cubic MgAg₆Cl₈ (Fm3̄m); PET-OMAD-S (machine-learned potential) (remark: without LO-TO splitting); maximum zone-center phonon frequency (no LO-TO splitting) 268 cm^-1
tetragonal GeSnO₄ (P4̄m2); B3LYP; theoretical smallest direct gap 2.842 eV
tetragonal In₂AlP₂Sb (I4̄m2), (001) plane strained biaxially by +1.5%, remaining dimensions unchanged; r2SCAN; wavenumber of the lowest-lying optical phonon at the Brillouin zone centre (negative if imaginary) 51.11 cm^-1
hexagonal TaWMo₂Se₈ (P6̄m2); rVV10; theoretical band gap 0.0 eV